Q: What does r2SCAN+rVV10 give for Cs3InO3 (P21/c)?
A: The averaged Cs self-IFC is 45 N/m, the averaged In self-IFC is 284 N/m and the averaged O self-IFC is 114 N/m.

Q: What does r2SCAN give for IrF3 (iridium trifluoride) (R-3c)?
A: The averaged Ir self-IFC is 597 N/m and the averaged F self-IFC is 184 N/m.

Q: What does r2SCAN give for orthorhombic calcium silicon nitride?
A: The averaged Ca self-IFC is 127 N/m, the averaged Si self-IFC is 544 N/m and the averaged N self-IFC is 330 N/m.

Q: What does r2SCAN give for SrMgZnF6 (P-31c)?
A: The averaged Sr self-IFC is 122 N/m, the averaged Mg self-IFC is 206 N/m, the averaged Zn self-IFC is 191 N/m and the averaged F self-IFC is 103 N/m.

Q: What does r2SCAN give for Ga6MnSm2 (Fm-3m)?
A: The averaged Sm self-IFC is 114 N/m, the averaged Mn self-IFC is 147 N/m and the averaged Ga self-IFC is 102 N/m.

Q: What does r2SCAN give for Pd2La2AsPO2 (P4mm)?
A: The averaged La self-IFC is 156 N/m, the averaged Pd self-IFC is 100 N/m, the averaged As self-IFC is 116 N/m, the averaged P self-IFC is 119 N/m and the averaged O self-IFC is 119 N/m.

Task: estimate the r2SCAN result for ZrRhBi (F-43m).
Answer: averaged Zr self-IFC 160 N/m, averaged Rh self-IFC 164 N/m and averaged Bi self-IFC 173 N/m

Task: estimate the r2SCAN result for NbNaO2F2 (P21/c).
Answer: averaged Na self-IFC 51 N/m, averaged Nb self-IFC 571 N/m, averaged O self-IFC 236 N/m and averaged F self-IFC 117 N/m

Task: estimate the r2SCAN result for Cr6HoGe6 (Amm2).
Answer: averaged Ho self-IFC 125 N/m, averaged Cr self-IFC 143 N/m and averaged Ge self-IFC 124 N/m

Task: estimate the r2SCAN+rVV10 result for MoWTe2Se2 (P-6m2).
Answer: averaged W self-IFC 326 N/m, averaged Mo self-IFC 293 N/m, averaged Te self-IFC 176 N/m and averaged Se self-IFC 187 N/m

Q: What does r2SCAN+U give for VTiLa2O6 (P21/c)?
A: The averaged La self-IFC is 167 N/m, the averaged Ti self-IFC is 331 N/m, the averaged V self-IFC is 258 N/m and the averaged O self-IFC is 163 N/m.

Q: What does r2SCAN give for Ca2PN3 (Cmce)?
A: The averaged Ca self-IFC is 132 N/m, the averaged P self-IFC is 695 N/m and the averaged N self-IFC is 310 N/m.

Task: estimate the r2SCAN result for Ag3SbS4 (Pmn21).
Answer: averaged Ag self-IFC 42 N/m, averaged Sb self-IFC 255 N/m and averaged S self-IFC 115 N/m

Q: What does r2SCAN give for Zn2Ca3P4 (C2/m)?
A: The averaged Ca self-IFC is 76 N/m, the averaged Zn self-IFC is 91 N/m and the averaged P self-IFC is 119 N/m.

Q: What does r2SCAN give for AlCd2AgO4 (I-42m)?
A: The averaged Ag self-IFC is 43 N/m, the averaged Cd self-IFC is 147 N/m, the averaged Al self-IFC is 422 N/m and the averaged O self-IFC is 207 N/m.

Q: What does r2SCAN+rVV10 give for CaSrSeS (R3m)?
A: The averaged Sr self-IFC is 90 N/m, the averaged Ca self-IFC is 78 N/m, the averaged Se self-IFC is 87 N/m and the averaged S self-IFC is 82 N/m.

Task: estimate the r2SCAN result for MgCuLaSe3 (P21/m).
Answer: averaged La self-IFC 105 N/m, averaged Cu self-IFC 64 N/m, averaged Mg self-IFC 58 N/m and averaged Se self-IFC 94 N/m

Q: What does r2SCAN give for Au2CaF8 (P4/mcc)?
A: The averaged Ca self-IFC is 127 N/m, the averaged Au self-IFC is 580 N/m and the averaged F self-IFC is 150 N/m.

Q: What does r2SCAN give for ScY5N6 (C2/m)?
A: The averaged Y self-IFC is 218 N/m, the averaged Sc self-IFC is 159 N/m and the averaged N self-IFC is 148 N/m.

Q: What does r2SCAN+rVV10 give for AgBi2F12 (P-1)?
A: The averaged Ag self-IFC is 210 N/m, the averaged Bi self-IFC is 613 N/m and the averaged F self-IFC is 127 N/m.

Task: estimate the r2SCAN result for Ti3TaN4 (Pm-3m).
Answer: averaged Ti self-IFC 158 N/m, averaged Ta self-IFC 232 N/m and averaged N self-IFC 235 N/m

Task: estimate the r2SCAN+rVV10 result for SnMgBa2S5 (Cmc21).
Answer: averaged Ba self-IFC 81 N/m, averaged Mg self-IFC 77 N/m, averaged Sn self-IFC 220 N/m and averaged S self-IFC 100 N/m

Task: estimate the r2SCAN result for BaIn2P4O14 (C2/c).
Answer: averaged Ba self-IFC 70 N/m, averaged In self-IFC 287 N/m, averaged P self-IFC 1027 N/m and averaged O self-IFC 364 N/m

Task: estimate the r2SCAN result for orthorhombic Fe2CuS3.
Answer: averaged Cu self-IFC 74 N/m, averaged Fe self-IFC 161 N/m and averaged S self-IFC 154 N/m